DFT results

Q: What does MACE-MPA-0+D3(BJ) (machine-learned potential) give for CsLuZr2O6 (space group Amm2) (under 1.5 GPa)?
A: The mean atomic volume is 14.8 A^3/atom.

Task: estimate the DFT-LDA result for CdAl2 (space group P-3m1).
Answer: mean atomic volume 17.7 A^3/atom

Task: estimate the DFT (PBE) result for Li2TaNbO6 (space group R3) (-1.2% biaxial strain in the (0001) plane).
Answer: mean atomic volume 11.3 A^3/atom

Task: estimate the DFT-LDA result for SrBrI (space group P3m1).
Answer: mean atomic volume 37.7 A^3/atom

Task: estimate the PET-OMat-S (machine-learned potential) result for FeCd13 (space group C2/m).
Answer: mean atomic volume 21.8 A^3/atom

Q: What does DFT-LDA give for Sn4SSe3 (space group P4/mmm)?
A: The mean atomic volume is 25.1 A^3/atom.

Task: estimate the DFT (PBE) result for InGaSc2N4 (space group R3m) (biaxially strained by -3% in the (0001) plane).
Answer: mean atomic volume 13.7 A^3/atom

Q: What does r2SCAN meta-GGA give for VTi3Si2Ge2 (space group Pm) (biaxially strained by +2.4% in the (010) plane)?
A: The mean atomic volume is 15.4 A^3/atom.